Relaxed structures from a DFT study of a Si vacancy near the interface of SiO2 on relaxed Si0.5Ge0.5(001)

They can include metastable forms and reference structures, such as a clean host or a free molecule. Learned potentials proposed many of the starting structures, and made any amorphous part.

A periodic cell (Ge94H8O144Si177, charge +1, net moment 1 μB), relaxed in HSE06:
423
Lattice="11.1006 11.1006 0 -11.1006 11.1006 0 0.0499 0.6202 30.3851" pbc="T T T"
O -0.651 5.569 0.152
O -0.646 16.661 0.152
O -0.14 0.421 0.369
O 5.382 9.197 0.428
O -0.145 11.468 0.356
Ge 1.688 7.337 0.503
O -5.723 9.212 0.457
O -7.553 10.988 0.463
O 3.552 10.969 0.469
Ge -4.447 12.273 0.535
Ge 6.654 12.275 0.525
Ge 1.693 18.447 0.492
Si 4.695 4.803 0.732
Si 4.706 15.915 0.729
Si 0.977 1.526 0.822
Si -4.469 6.325 0.775
Si -1.17 10.284 0.83
Si 9.943 10.319 0.818
Si 0.967 12.582 0.794
Si -4.482 17.416 0.768
Si -1.568 4.486 0.934
Si -1.572 15.573 0.917
Si -5.234 8.324 1.746
Si 5.857 8.323 1.732
Si 2.72 11.446 1.827
Si -8.383 11.454 1.828
Si 2.855 5.767 1.911
Ge 0.112 8.58 1.948
Ge -5.467 14.045 1.925
Ge 5.643 14.051 1.919
Si 2.86 16.87 1.892
Ge 0.109 19.692 1.927
Si -2.862 11.281 2.067
Si 8.246 11.297 2.058
Ge -0.115 14.153 2.105
Ge -0.106 3.096 2.154
Si -2.892 16.774 2.337
Si -2.886 5.683 2.356
Ge -6.865 7.211 3.244
Ge 4.223 7.22 3.251
Si -4.094 9.76 3.333
Si 7.011 9.756 3.295
Si -9.559 9.918 3.296
Si 1.539 9.922 3.307
Ge -6.981 12.726 3.3
Ge 4.134 12.72 3.292
Si 1.464 15.501 3.299
Si 1.465 4.452 3.376
Ge -1.36 7.217 3.391
Ge -1.361 18.305 3.358
Ge -1.492 1.609 3.471
Ge -1.501 12.701 3.464
Si -4.159 15.287 3.545
Si 6.951 15.285 3.552
Ge -5.576 11.197 4.639
Ge 5.572 11.215 4.622
Ge 0.051 0.146 4.692
Si 2.785 3.023 4.733
Ge -5.575 5.702 4.734
Ge 5.516 5.706 4.731
Si -8.247 8.553 4.706
Si 2.86 8.58 4.729
Ge 0.045 11.25 4.699
Si 2.8 14.127 4.702
Ge 0.041 16.829 4.713
Ge 0.047 5.823 4.818
Si -2.706 8.549 4.822
Si 8.38 8.544 4.778
Si -2.756 2.958 4.939
Si -2.78 14.04 4.928
Ge 1.438 1.576 6.104
Si 4.108 4.38 6.141
Ge -4.099 7.092 6.123
Si -6.943 9.899 6.116
Si 4.193 9.926 6.097
Si 9.745 9.905 6.128
Ge -4.196 12.585 6.141
Ge 1.448 12.687 6.078
Si -1.364 15.46 6.148
Si 4.124 15.459 6.136
Ge -4.094 18.184 6.107
Ge 1.468 18.233 6.093
Si -1.353 4.388 6.181
Si -1.349 9.945 6.183
Ge 6.958 12.577 6.154
Ge 1.465 7.299 6.25
Si 2.837 11.282 7.437
Ge 0.043 2.982 7.521
Si -2.734 5.722 7.539
Si 2.754 5.72 7.535
Ge -5.532 8.529 7.49
Ge 5.606 8.557 7.472
Si -8.308 11.249 7.501
Si -2.791 11.236 7.516
Si 8.372 11.223 7.527
Ge -5.576 14.074 7.5
Ge 0.039 14.067 7.502
Ge 5.569 14.074 7.487
Si -2.742 16.793 7.522
Si 2.771 16.801 7.515
Ge 0.043 19.631 7.508
Ge 0.074 8.798 7.793
Ge 4.191 7.111 8.84
Si -4.098 4.325 8.898
Si 1.433 4.335 8.919
Ge -1.39 7.162 8.938
Si -9.65 9.885 8.904
Si -4.123 9.862 8.898
Si 7.014 9.869 8.896
Ge -1.373 12.608 8.861
Ge -6.967 12.658 8.91
Ge 4.148 12.657 8.888
Ge 9.721 12.658 8.9
Si -4.094 15.389 8.869
Si 1.432 15.421 8.891
Ge -1.387 18.208 8.9
Ge 4.149 18.21 8.878
Ge 0.05 10.953 10.043
Ge -0.016 5.655 10.285
Si -2.84 8.482 10.309
Ge -5.521 11.241 10.282
Ge 5.61 11.256 10.262
Si -2.727 14.024 10.275
Si 2.778 14.045 10.263
Si -8.315 14.075 10.295
Si 8.358 14.057 10.28
Ge -5.507 16.762 10.289
Ge 0.012 16.758 10.277
Ge 5.537 16.761 10.26
Si -2.763 19.614 10.28
Si 2.798 19.606 10.287
Ge 0.042 22.346 10.3
Si 2.986 8.304 10.49
Ge 1.434 12.523 11.54
Si -1.429 9.828 11.598
Si -1.406 20.971 11.638
Si -1.411 4.295 11.694
Ge 1.399 7.017 11.711
Ge -4.183 7.063 11.692
Si -6.932 9.87 11.653
Si 4.208 9.908 11.663
Ge -9.652 12.681 11.71
Ge -4.09 12.654 11.683
Ge 7.014 12.67 11.696
Si -6.949 15.424 11.663
Si -1.391 15.379 11.658
Si 4.129 15.405 11.654
Ge -4.109 18.188 11.672
Ge 1.44 18.154 11.661
Si -2.796 5.651 13.039
Ge -0.056 8.469 13
Si -8.248 11.248 13.032
Si -2.715 11.216 13.036
Si 2.833 11.235 13.018
Ge 0.032 13.996 13.024
Si -2.763 16.736 13.027
Ge -0.027 19.566 12.984
Ge 0.021 2.984 13.123
Si 2.796 5.6 13.113
Ge -5.588 8.489 13.088
Ge 5.548 8.459 13.089
Si 8.379 11.225 13.058
Ge -5.493 14.127 13.055
Ge 5.592 14.132 13.05
Si 2.772 16.716 13.073
Si 1.392 9.856 14.259
Si 1.399 20.965 14.259
Ge -1.404 6.98 14.423
Si -4.067 9.817 14.391
Si 7.033 9.833 14.408
Ge -6.838 12.663 14.426
Ge 4.248 12.662 14.409
Ge -1.388 18.087 14.403
Ge 4.062 7.078 14.482
Ge -1.393 12.643 14.457
Ge 9.703 12.654 14.489
Si 1.448 15.35 14.505
Si -4.153 15.527 14.498
Si 6.932 15.523 14.51
Ge 4.054 18.17 14.471
Si 1.444 4.289 14.58
Si 2.604 8.51 15.735
Si 2.609 19.607 15.727
Si -2.726 8.447 15.769
Ge -5.374 11.22 15.799
Ge 0.093 11.191 15.758
Ge 5.706 11.221 15.8
Si -2.775 14.111 15.792
Si 8.313 14.116 15.81
Si -2.723 19.536 15.761
Ge 0.096 22.286 15.766
Si -8.266 13.945 15.896
Si 2.822 13.945 15.876
Ge 0.048 16.79 15.927
Ge 0.04 5.716 15.973
Ge -5.577 16.919 15.957
Ge 5.51 16.922 15.957
Si -0.917 9.396 16.945
Ge -7.344 10.235 16.854
Ge 3.745 10.242 16.86
Si -0.915 20.483 16.942
Si -9.078 11.927 16.969
Si 2.015 11.935 16.964
Si 0.81 7.736 17.095
Si 0.817 18.817 17.074
Si -3.966 12.649 17.152
Si 7.124 12.646 17.155
Si -6.879 15.345 17.239
Si 4.212 15.339 17.229
Ge -1.285 4.129 17.335
Si -4.154 7.3 17.265
Si 6.954 7.295 17.268
Ge -1.275 15.227 17.316
H -0.297 3.052 17.803
H -0.288 14.151 17.788
O -2.742 12.029 18.081
O 8.352 12.014 18.07
O -3.449 6.181 18.198
O -3.456 17.265 18.198
O 3.278 5.069 18.342
O -4.727 8.435 18.311
O 6.384 8.428 18.317
H -7.151 9.849 18.314
H 3.937 9.851 18.319
O 3.264 16.149 18.338
Si -5.615 13.718 18.404
Si 5.475 13.715 18.402
O -1.306 9.851 18.481
O -1.318 20.932 18.476
O -9.27 11.831 18.625
O 1.817 11.842 18.62
O 1.032 7.644 18.741
O 1.036 18.718 18.72
O -6.78 12.631 18.797
O 4.311 12.628 18.797
Si -2.303 16.527 19.05
Si -2.307 5.438 19.061
Si -2.195 10.995 19.198
Si 8.903 10.985 19.19
O 0.881 5.18 19.511
Si -8.212 12.642 19.548
O 0.863 16.258 19.495
O 2.236 2.999 19.589
Si 2.366 4.578 19.593
O -1.273 6.571 19.603
Si 2.881 12.634 19.552
O 2.236 14.092 19.623
Si 2.353 15.67 19.593
O -1.277 17.669 19.588
Si 0.324 6.666 19.822
Si -4.557 9.079 19.79
Si 6.544 9.078 19.795
O -3.517 10.307 19.83
O 7.579 10.31 19.834
O -4.964 14.202 19.804
O 6.13 14.209 19.796
Si 0.321 17.751 19.805
O -3.022 4.752 20.346
O -6.001 9.613 20.32
O 5.094 9.601 20.319
O 9.837 11.749 20.288
O -1.269 11.756 20.303
O -3.005 15.835 20.34
O -4.048 7.962 20.859
O 7.06 7.972 20.874
Si -4.442 15.293 20.855
Si 6.642 15.301 20.851
O -5.545 16.471 20.922
O 5.531 16.471 20.913
O 2.979 4.995 21.015
O -7.948 12.139 21.042
O 3.152 12.11 21.038
O 2.952 16.12 21.01
O 3.888 7.413 21.102
O 3.881 18.529 21.095
O 0.66 7.109 21.33
O 0.665 18.186 21.314
Si 4.18 5.896 21.569
Si -6.79 8.913 21.559
Si 4.306 8.903 21.561
Si 4.161 17.009 21.562
Si -0.699 11.399 21.786
Si 10.406 11.395 21.773
O -8.081 9.746 22.023
O 3.009 9.728 22.025
O -1.182 9.883 22.018
O -10.194 11.423 22.026
O 0.903 11.415 22.03
O -1.169 20.976 22.001
Si -8.598 11.271 22.23
Si 2.498 11.255 22.231
O -4.285 14.555 22.268
O 6.802 14.559 22.261
Si -4.279 7.955 22.465
Si 6.824 7.979 22.48
O -5.688 8.726 22.752
O 5.405 8.731 22.758
Si 0.516 6.876 22.919
O -1.364 12.373 22.875
O 9.729 12.364 22.86
Si 0.507 17.956 22.902
O -4.291 6.45 23.027
O -4.274 17.575 23.044
O 4.165 5.778 23.178
O -3.106 8.68 23.249
O 4.147 16.893 23.171
O -0.118 5.439 23.279
O 7.982 8.737 23.262
O -0.109 16.513 23.272
Si -1.568 20.195 23.342
Si -1.573 9.092 23.356
O -0.55 18.986 23.514
O -0.509 7.926 23.555
O 1.936 7.039 23.652
O 3.035 11.748 23.673
O -8.061 11.759 23.673
O 1.915 18.145 23.656
Si -4.605 14.148 23.794
Si 6.489 14.144 23.784
O 5.1 13.347 23.908
O -5.999 13.361 23.924
O -1.355 3.455 24.21
Si -1.884 13.058 24.237
Si 9.216 13.059 24.219
O -1.359 14.555 24.239
O -3.491 13.093 24.281
O 7.609 13.094 24.268
Si 3.188 6.314 24.354
Si 3.175 17.426 24.353
Si -1.039 4.978 24.523
Si -3.988 5.909 24.526
Si -1.032 16.079 24.526
Si -3.976 17.019 24.537
O -1.454 21.082 24.646
O -2.391 5.842 24.683
O -1.535 9.99 24.659
Si -7.103 12.516 24.741
Si 3.995 12.512 24.733
O -4.59 15.522 24.667
O 6.499 15.514 24.665
O -2.378 16.95 24.688
O 2.748 5.055 25.243
O 2.751 16.163 25.245
O 3.935 7.392 25.288
O 3.923 18.505 25.286
O -8.011 13.578 25.538
O 3.096 13.584 25.525
O -4.609 6.965 25.592
O -1.356 12.343 25.586
O 9.742 12.345 25.569
O -4.597 18.068 25.611
O -6.432 11.524 25.846
O 4.668 11.523 25.84
O -0.248 5.11 25.917
Si -0.984 10.807 25.892
Si 10.145 10.819 25.885
O -0.236 16.225 25.915
O 0.621 10.634 26.028
O 0.65 21.791 26.043
Si 3.148 3.897 26.281
Si -5.939 7.574 26.313
Si 5.165 7.573 26.321
Si 3.151 15 26.277
O -5.868 9.13 26.761
O 5.223 9.13 26.764
O -6.52 15.273 26.969
O 4.582 15.271 26.973
Si -6.613 10.528 27.123
Si 4.476 10.53 27.117
O -1.659 10.233 27.246
O 9.463 10.229 27.229
O -8.203 10.305 27.332
O 2.884 10.313 27.316
Si -9.67 10.929 27.441
Si 1.409 10.918 27.415
O 2.123 3.877 27.501
Si -0.507 5.045 27.499
O 2.12 14.97 27.492
Si -0.508 16.162 27.495
O 4.936 6.692 27.659
O 1.323 12.497 27.68
O 4.941 17.792 27.65
O -9.728 12.499 27.754
O -2.009 16.672 27.841
O -2.006 5.557 27.852
O -0.313 3.526 28.065
O -0.318 14.643 28.064
Si -5.965 16.253 28.122
Si 5.141 16.254 28.121
O 0.56 6.049 28.202
O 0.555 17.171 28.197
Si 1.163 2.885 28.306
Si 1.149 13.972 28.276
O -4.416 15.824 28.285
O 6.688 15.825 28.295
O 5.004 11.134 28.546
Si -0.959 9.7 28.599
O 0.6 10.175 28.603
O -6.083 11.128 28.553
Si -0.954 20.81 28.596
O 0.609 21.266 28.606
O -0.899 8.106 28.762
O -0.917 19.219 28.79
Si -3.136 5.409 28.992
Si -3.141 16.514 28.979
Si 0.164 7.053 29.408
Si 0.158 18.162 29.413
O 4.396 5.005 29.554
O 4.401 16.113 29.554
O -3.658 6.808 29.671
H -3.667 13.421 29.692
H 7.431 13.415 29.677
O -3.673 17.907 29.662
O -1.777 10.321 29.838
O 9.334 10.371 29.819
O 1.561 13.936 29.83
O 1.56 2.901 29.865
O -2.523 4.464 30.178
Si -6.044 11.27 30.19
Si 5.057 11.265 30.182
O -2.525 15.564 30.156
H 2.772 8.956 30.375
H 2.773 20.065 30.352

A periodic cell (Ge94H8O144Si177, net moment 2 μB), relaxed in HSE06:
423
Lattice="11.1006 11.1006 0 -11.1006 11.1006 0 0.0499 0.6202 30.3851" pbc="T T T"
O -0.658 5.571 0.151
O -0.655 16.665 0.15
O -0.149 0.428 0.369
O 5.378 9.2 0.43
O -0.148 11.473 0.353
Ge 1.684 7.342 0.512
O -5.731 9.213 0.453
O -7.56 10.991 0.463
O 3.547 10.974 0.466
Ge -4.454 12.279 0.537
Ge 6.651 12.279 0.53
Ge 1.688 18.455 0.497
Si 4.69 4.809 0.738
Si 4.704 15.918 0.732
Si 0.97 1.53 0.827
Si -4.472 6.33 0.779
Si -1.172 10.289 0.832
Si 9.937 10.324 0.824
Si 0.964 12.586 0.797
Si -4.487 17.422 0.774
Si -1.573 4.488 0.939
Si -1.577 15.576 0.922
Si -5.239 8.329 1.746
Si 5.849 8.328 1.738
Si 2.716 11.448 1.83
Si -8.39 11.458 1.831
Si 2.851 5.773 1.918
Ge -5.474 14.05 1.93
Ge 5.638 14.054 1.925
Si 2.857 16.876 1.891
Ge 0.103 19.698 1.934
Ge 0.107 8.586 1.954
Si -2.867 11.287 2.065
Si 8.241 11.3 2.065
Ge -0.118 14.157 2.106
Ge -0.108 3.102 2.16
Si -2.897 16.777 2.34
Si -2.889 5.687 2.36
Ge -6.866 7.213 3.247
Ge 4.217 7.227 3.26
Si -4.101 9.765 3.331
Si 7.003 9.76 3.302
Si -9.563 9.922 3.3
Si 1.535 9.928 3.313
Ge -6.991 12.732 3.303
Ge 4.13 12.721 3.296
Si 1.461 15.509 3.296
Si 1.458 4.463 3.387
Ge -1.364 7.221 3.398
Ge -1.369 18.31 3.364
Ge -1.495 1.613 3.476
Ge -1.506 12.705 3.465
Si -4.166 15.293 3.55
Si 6.949 15.287 3.555
Ge -5.583 11.203 4.638
Ge 5.563 11.215 4.633
Ge 0.048 0.15 4.698
Si 2.781 3.032 4.74
Ge -5.576 5.704 4.739
Ge 5.511 5.711 4.739
Si -8.25 8.555 4.708
Si 2.852 8.587 4.739
Ge 0.036 11.257 4.7
Si 2.794 14.136 4.697
Ge 0.035 16.832 4.714
Ge 0.048 5.841 4.836
Si 8.37 8.547 4.785
Si -2.713 8.559 4.822
Si -2.758 2.961 4.944
Si -2.787 14.043 4.929
Ge 1.434 1.583 6.109
Ge -4.099 7.095 6.126
Si -6.946 9.902 6.117
Si 4.185 9.927 6.111
Si 9.739 9.908 6.132
Ge -4.209 12.594 6.142
Ge 1.444 12.7 6.069
Si -1.37 15.465 6.15
Si 4.123 15.459 6.137
Ge -4.107 18.193 6.12
Ge 1.465 18.235 6.094
Si -1.354 4.392 6.185
Si 4.097 4.394 6.151
Si -1.359 9.948 6.184
Ge 6.956 12.578 6.157
Ge 1.459 7.32 6.277
Si 2.812 11.29 7.433
Ge 0.043 2.99 7.529
Si -2.73 5.73 7.545
Ge -5.533 8.532 7.491
Ge 5.578 8.543 7.494
Si -2.803 11.246 7.508
Si 8.365 11.221 7.534
Si -8.309 11.253 7.503
Ge -5.58 14.087 7.503
Ge 0.029 14.068 7.5
Ge 5.563 14.07 7.493
Si -2.749 16.794 7.523
Si 2.768 16.799 7.515
Ge 0.039 19.632 7.511
Si 2.762 5.745 7.553
Ge 0.069 8.852 7.82
Si -4.097 4.324 8.896
Si 1.432 4.348 8.921
Ge 4.169 7.126 8.901
Ge -1.379 7.167 8.94
Si -9.652 9.887 8.904
Si -4.122 9.865 8.897
Si 7.002 9.867 8.897
Ge -1.376 12.601 8.861
Ge 4.146 12.643 8.889
Ge -6.969 12.665 8.911
Ge 9.718 12.659 8.899
Si -4.094 15.391 8.881
Si 1.43 15.417 8.889
Ge -1.392 18.209 8.901
Ge 4.147 18.209 8.877
Ge 0.053 10.924 9.992
Si 2.788 2.985 10.296
Ge -0.003 5.674 10.303
Si -2.839 8.479 10.305
Ge -5.521 11.244 10.28
Ge 5.589 11.233 10.279
Si -2.724 14.021 10.266
Si 2.777 14.037 10.257
Si 8.356 14.055 10.284
Ge -5.514 16.772 10.268
Ge 0.01 16.755 10.274
Ge 5.536 16.758 10.258
Si -2.771 19.611 10.282
Si 2.797 19.606 10.286
Ge 0.04 22.347 10.301
Si 2.82 8.457 10.353
Ge 1.441 12.493 11.519
Si -1.413 9.816 11.586
Si -6.931 9.871 11.65
Si 4.128 15.398 11.649
Si -1.409 20.969 11.636
Si -1.406 4.298 11.688
Ge 1.451 7.027 11.697
Ge -4.181 7.06 11.688
Si 4.196 9.845 11.654
Ge -9.649 12.684 11.706
Ge -4.084 12.652 11.681
Ge 7.009 12.657 11.689
Si -6.939 15.431 11.662
Si -1.389 15.371 11.656
Ge -4.114 18.18 11.673
Ge 1.44 18.151 11.658
Si -2.794 5.648 13.037
Ge -0.039 8.448 12.979
Si -8.247 11.248 13.029
Si -2.703 11.207 13.021
Si 2.85 11.211 12.995
Ge 0.04 13.978 13.004
Ge -5.491 14.127 13.047
Ge 5.593 14.125 13.046
Si -2.761 16.734 13.022
Ge -0.027 19.564 12.981
Ge 0.025 2.988 13.122
Si 2.79 5.603 13.107
Ge -5.585 8.487 13.082
Ge 5.557 8.474 13.085
Si 8.378 11.22 13.059
Si 2.773 16.711 13.067
Si 1.394 9.849 14.244
Si 1.401 20.962 14.255
Ge -1.397 6.981 14.413
Si -4.058 9.813 14.382
Si 7.041 9.818 14.412
Ge -1.387 12.636 14.448
Ge -6.833 12.663 14.421
Ge 4.245 12.65 14.396
Ge -1.386 18.083 14.401
Ge 4.074 7.076 14.469
Ge 9.709 12.65 14.482
Si 1.45 15.338 14.493
Si -4.148 15.522 14.495
Si 6.933 15.518 14.504
Ge 4.057 18.166 14.463
Si 1.458 4.285 14.577
Si 2.61 8.504 15.723
Ge 0.099 11.184 15.747
Si 2.614 19.602 15.721
Si -2.721 8.443 15.764
Ge -5.368 11.215 15.789
Ge 5.708 11.215 15.792
Si -2.769 14.105 15.784
Si 8.315 14.111 15.804
Si -2.713 19.533 15.77
Ge 0.1 22.282 15.765
Si -8.264 13.938 15.896
Si 2.826 13.937 15.866
Ge 0.054 16.784 15.919
Ge -5.575 16.917 15.949
Ge 0.046 5.713 15.962
Ge 5.512 16.919 15.952
Ge -7.337 10.228 16.846
Si -0.911 9.393 16.939
Ge 3.745 10.236 16.853
Si -0.905 20.476 16.944
Si -9.07 11.92 16.967
Si 2.018 11.93 16.956
Si 0.817 7.733 17.087
Si -3.961 12.644 17.144
Si 7.125 12.641 17.148
Si 0.825 18.81 17.07
Si -6.873 15.342 17.232
Si 4.212 15.334 17.218
Ge -1.282 4.129 17.324
Si -4.151 7.298 17.259
Si 6.956 7.287 17.264
Ge -1.271 15.222 17.308
H -0.298 3.053 17.803
H -0.287 14.149 17.792
O -2.739 12.027 18.081
O 8.35 12.008 18.07
O -3.448 6.182 18.199
O -3.456 17.262 18.205
O 3.286 5.063 18.343
O -4.724 8.433 18.31
O 6.384 8.421 18.317
H -7.144 9.84 18.306
H 3.934 9.847 18.314
O 3.264 16.138 18.337
Si -5.609 13.716 18.396
Si 5.478 13.713 18.392
O -1.299 9.849 18.478
O -1.305 20.933 18.481
O -9.261 11.822 18.627
O 1.819 11.842 18.616
O 1.035 7.639 18.736
O 1.045 18.708 18.719
O -6.771 12.628 18.8
O 4.315 12.627 18.796
Si -2.299 16.521 19.045
Si -2.304 5.434 19.052
Si -2.189 10.992 19.192
Si 8.906 10.981 19.187
O 0.886 5.175 19.51
Si -8.205 12.638 19.545
Si 2.886 12.628 19.548
O 0.865 16.249 19.501
O 2.239 2.993 19.589
Si 2.371 4.572 19.589
O -1.27 6.565 19.602
O 2.24 14.085 19.639
Si 2.356 15.663 19.593
O -1.272 17.663 19.586
Si 0.327 6.662 19.814
Si -4.552 9.078 19.785
Si 6.548 9.071 19.791
O -3.508 10.303 19.831
O 7.586 10.301 19.834
O -4.957 14.2 19.798
O 6.126 14.211 19.791
Si 0.325 17.744 19.802
O -3.018 4.748 20.341
O -5.994 9.615 20.32
O 5.1 9.597 20.321
O 9.835 11.75 20.29
O -1.264 11.753 20.301
O -2.998 15.831 20.341
Si -4.437 15.29 20.85
Si 6.644 15.301 20.843
O -4.046 7.961 20.859
O 7.062 7.965 20.873
O -5.541 16.467 20.923
O 5.537 16.475 20.912
O 2.982 4.989 21.013
O -7.942 12.14 21.043
O 3.16 12.097 21.032
O 2.957 16.122 21.008
O 3.891 7.409 21.102
O 3.886 18.531 21.095
O 0.662 7.103 21.325
O 0.666 18.183 21.313
Si 4.183 5.89 21.566
Si -6.785 8.916 21.556
Si 4.31 8.899 21.56
Si 4.165 17.01 21.558
Si -0.693 11.398 21.782
Si 10.409 11.398 21.771
O -8.077 9.747 22.023
O 3.013 9.721 22.03
O -1.176 9.883 22.018
O -10.191 11.422 22.024
O 0.908 11.414 22.031
O -1.168 20.98 22.007
Si -8.595 11.272 22.227
Si 2.504 11.251 22.227
O -4.283 14.552 22.265
O 6.802 14.56 22.256
Si -4.277 7.959 22.463
Si 6.827 7.974 22.477
O -5.685 8.729 22.752
O 5.409 8.726 22.758
Si 0.516 6.871 22.913
O -1.357 12.373 22.873
O 9.738 12.37 22.861
Si 0.509 17.956 22.9
O -4.289 6.454 23.028
O -4.273 17.571 23.044
O 4.165 5.775 23.176
O -3.104 8.684 23.248
O 4.151 16.894 23.168
O -0.117 5.435 23.279
O 7.985 8.729 23.26
O -0.11 16.515 23.275
Si -1.566 20.194 23.344
Si -1.569 9.091 23.354
O -0.51 7.92 23.55
O -0.544 18.989 23.516
O 1.935 7.036 23.65
O 3.04 11.748 23.67
O -8.062 11.759 23.674
O 1.917 18.143 23.654
Si -4.603 14.146 23.789
Si 6.49 14.146 23.779
O 5.102 13.349 23.909
O -5.996 13.356 23.923
O -1.354 3.457 24.222
Si -1.88 13.057 24.234
Si 9.218 13.061 24.219
O -1.356 14.555 24.241
O -3.488 13.091 24.277
O 7.611 13.096 24.262
Si 3.178 17.425 24.35
Si 3.188 6.314 24.351
Si -1.038 4.981 24.527
Si -3.988 5.912 24.526
Si -1.032 16.08 24.529
Si -3.978 17.016 24.538
O -2.389 5.846 24.683
O -1.526 9.985 24.659
Si -7.102 12.515 24.74
Si 3.998 12.512 24.732
O -4.589 15.518 24.665
O 6.501 15.515 24.661
O -2.38 16.948 24.691
O -1.463 21.079 24.651
O 2.749 5.056 25.244
O 2.756 16.162 25.243
O 3.934 7.393 25.284
O 3.924 18.505 25.283
O -8.007 13.58 25.537
O 3.097 13.584 25.524
O -4.609 6.966 25.593
O -1.355 12.34 25.583
O 9.738 12.343 25.57
O -4.6 18.066 25.61
O -6.432 11.523 25.846
O 4.67 11.525 25.84
O -0.247 5.121 25.919
Si -0.98 10.806 25.892
Si 10.141 10.818 25.888
O -0.237 16.227 25.919
O 0.625 10.636 26.028
O 0.646 21.788 26.043
Si 3.149 3.899 26.283
Si -5.941 7.574 26.314
Si 5.163 7.573 26.32
Si 3.152 15 26.277
O -5.872 9.13 26.762
O 5.223 9.132 26.761
O -6.52 15.276 26.972
O 4.582 15.27 26.974
Si -6.616 10.529 27.126
Si 4.478 10.532 27.119
O -1.656 10.233 27.245
O 9.459 10.233 27.233
O -8.207 10.306 27.329
O 2.886 10.316 27.316
Si -9.673 10.931 27.441
Si 1.41 10.922 27.417
O 2.122 3.877 27.501
Si -0.508 5.051 27.502
O 2.118 14.972 27.49
Si -0.51 16.165 27.5
O 4.937 17.79 27.648
O 4.931 6.695 27.657
O -9.732 12.502 27.748
O 1.323 12.5 27.679
O -2.012 16.675 27.844
O -2.006 5.561 27.853
O -0.315 3.529 28.061
O -0.319 14.645 28.065
Si -5.967 16.257 28.126
Si 5.141 16.254 28.123
O 0.56 6.052 28.207
O 0.553 17.174 28.2
Si 1.16 2.887 28.306
Si 1.148 13.975 28.278
O -4.418 15.831 28.284
O 6.69 15.829 28.291
O 5.005 11.135 28.547
Si -0.957 9.702 28.601
O 0.601 10.178 28.603
O -6.089 11.131 28.554
Si -0.957 20.814 28.601
O 0.606 21.272 28.607
O -0.897 8.108 28.762
O -0.917 19.222 28.787
Si -3.136 5.412 28.995
Si -3.144 16.52 28.983
Si 0.164 7.056 29.415
Si 0.155 18.167 29.418
O 4.393 5.011 29.557
O 4.402 16.113 29.555
O -3.661 6.81 29.671
H -3.681 13.424 29.689
H 7.425 13.416 29.678
O -3.679 17.912 29.664
O -1.778 10.326 29.837
O 9.331 10.373 29.823
O 1.56 13.939 29.831
O 1.554 2.9 29.864
O -2.525 4.466 30.179
Si -6.05 11.274 30.193
Si 5.054 11.269 30.187
O -2.53 15.567 30.158
H 2.762 20.074 30.347
H 2.766 8.96 30.373
